DFT results

Calculations on Ti3NbRu (space group R3m) with MS0 yield a formation energy of -0.32 eV per atom.
With r2SCAN-L, we obtain for Hf₄InGaO₂ (space group No. 187) a density of states within about 0.2 eV of the Fermi level of 0.576 states/eV per atom.